Calculated properties

LDA on r2SCAN+rVV10 geometries predicts that the 5-cation-layer brookite TiO2(111) slab in vacuum (Miller indices referred to a 9.2 × 5.4 × 5.1 Å cell, clean surface) (remark: not checked against measurements; these methods wrongly put other TiO2 phases below rutile) has an energy above the bulk P42/mnm rutile phase of 226.2 meV per cation and a bulk energy of the corresponding polymorph with respect to rutile (P42/mnm) of -31.7 meV per cation.